Computed values

A (11-20)-oriented surface of V2CS (R-3m) (9.1 Å film) was studied in r²SCAN, where its surface energy equals 2.15 J m⁻².
Within r2SCAN-L, a (001)-oriented surface of Ba2AgO4 (I4/mmm) (19.3 Å film) is found to have a surface energy of 0.52 J m⁻².
A (001)-oriented surface of Ag8Cu (P-1) (18.3 Å film) was studied in HSE (remark: doubtful: it includes the strain energy of another functional's geometry), where its surface energy equals 0.94 J m⁻².
A (100)-oriented surface of SrAuCuSi2 (I-4m2) (8.5 Å film) was studied in WC (remark: doubtful: it includes the strain energy of another functional's geometry), where its surface energy equals 1.25 J m⁻².